Calculated properties

Calculations on orthorhombic NbSi in Cmcm, no. 63 with LDA yield a density of states within about 0.2 eV of the Fermi level of 0.547 states/eV per atom and a mean Fermi velocity of 5.123 10⁵ m/s.
With r2SCAN, we obtain for orthorhombic Pt2NiGe in Fmmm, no. 69 (remark: doubtful: the average over energy may be far from the value at the Fermi level itself, and can even change the other way) a density of states within about 0.2 eV of the Fermi level of 0.377 states/eV per atom.
With r2SCAN+D3(BJ)-ATM, we obtain for tetragonal Rh2PdZn3 in P4/mmm, no. 123 (+0.5% biaxial strain in the (100) plane) a density of states within about 0.2 eV of the Fermi level of 0.365 states/eV per atom, an energy relative to the unstrained cell of 0.440 meV/atom and a mean in-plane stress, positive in tension of 1.091 GPa.
With r2SCAN, we obtain for hexagonal BaNiS3 in P63/mmc, no. 194 a density of states within about 0.2 eV of the Fermi level of 0.158 states/eV per atom.
Calculations on Sc2Hf3N4 in P-3m1 with WC yield a density of states within about 0.2 eV of the Fermi level of 0.314 states/eV per atom.
With HSE06, we obtain for orthorhombic AgGe in Cmcm, no. 63 a density of states within about 0.2 eV of the Fermi level of 0.343 states/eV per atom.
With SG4, we obtain for SnSi3 in Cmcm (-1% biaxial strain in the (001) plane) a density of states within about 0.2 eV of the Fermi level of 0.201 states/eV per atom, an energy relative to the unstrained cell of 2.079 meV/atom and a mean in-plane stress, positive in tension of -1.515 GPa.
Calculations on rhombohedral RbPtF6 in R-3m, no. 166 with OFR2 (remark: doubtful: the cell's symmetry or starting geometry may have kept it from a lower structure) yield a density of states within about 0.2 eV of the Fermi level of 1.472 states/eV per atom.
Calculations on orthorhombic NbInSn in Cmcm, no. 63 (on the lattice of ZrInSn) with r2SCAN+SOC yield a density of states within about 0.2 eV of the Fermi level of 0.372 states/eV per atom.
Calculations on tetragonal Y2HfNbSi2 in P-4m2, no. 115 with OFR2 yield a density of states within about 0.2 eV of the Fermi level of 0.804 states/eV per atom.
Calculations on HfTi2Ag3 in P4/mmm with LDA yield a density of states within about 0.2 eV of the Fermi level of 1.223 states/eV per atom.
Calculations on rhombohedral Sc5N4 in R-3m, no. 166 with rev-vdW-DF2 yield a density of states within about 0.2 eV of the Fermi level of 0.293 states/eV per atom.
Calculations on trigonal TaNb2SiC4 in P3m1, no. 156 (at 4.5 GPa) with HSE12s yield a density of states within about 0.2 eV of the Fermi level of 0.250 states/eV per atom.
Calculations on Mg4LaZn in P4/mmm with r2SCAN-L (remark: doubtful) yield a density of states within about 0.2 eV of the Fermi level of 0.465 states/eV per atom.
With PBEsol, we obtain for TaIrCu4 in F-43m a density of states within about 0.2 eV of the Fermi level of 0.247 states/eV per atom, a shear modulus (Hill average) of 101.4 GPa, a Young's modulus (Hill average) of 266.3 GPa, an elastic constant C11 of 390.1 GPa, an elastic constant C12 of 161.8 GPa and an elastic constant C44 of 93.65 GPa.
With PBEsol, we obtain for orthorhombic Ta2ZrSi6 in C222, no. 21 a density of states within about 0.2 eV of the Fermi level of 0.213 states/eV per atom, a shear modulus (Hill average) of 140.5 GPa, a Young's modulus (Hill average) of 333.6 GPa, a Poisson's ratio (Hill average) of 0.187, a longitudinal speed of sound in a polycrystal of 6.880 km/s and a transverse speed of sound in a polycrystal of 4.267 km/s.
Calculations on tetragonal Mg4La in I4/m, no. 87 with vdW-DF-C09 yield a density of states within about 0.2 eV of the Fermi level of 0.477 states/eV per atom.
Calculations on Ta2W3N5 in P-6m2 with optPBE-vdW yield a density of states within about 0.2 eV of the Fermi level of 0.415 states/eV per atom.
With r2SCAN, we obtain for tetragonal Mg2Ti2Zr in I4/mmm, no. 139 a density of states within about 0.2 eV of the Fermi level of 0.824 states/eV per atom.
Calculations on Pt2Ge in P-62m (on the lattice of Ni2Ge) with r2SCAN-L yield a density of states within about 0.2 eV of the Fermi level of 0.170 states/eV per atom.
Calculations on tetragonal Hf4CN2 in I4/mmm, no. 139 with WC yield a density of states within about 0.2 eV of the Fermi level of 0.471 states/eV per atom.
With TM, we obtain for cubic Nb3Ni in Pm-3n, no. 223 (on the lattice of Nb3Pt) a density of states within about 0.2 eV of the Fermi level of 1.191 states/eV per atom and a largest spin moment on one atom of 0.000 μB.
With PBEsol, we obtain for tetragonal Y3Au2In in P4/mmm, no. 123 (-2% biaxial strain in the (100) plane) a density of states within about 0.2 eV of the Fermi level of 0.682 states/eV per atom, an energy relative to the unstrained cell of 5.471 meV/atom and a mean in-plane stress, positive in tension of -1.950 GPa.
With PBEsol, we obtain for orthorhombic VPdGeSi in Pmn21, no. 31 (on the lattice of HfPdGeSi) a density of states within about 0.2 eV of the Fermi level of 1.062 states/eV per atom, a spin polarisation near the Fermi level of 49.29 % and a largest spin moment on one atom of 0.927 μB.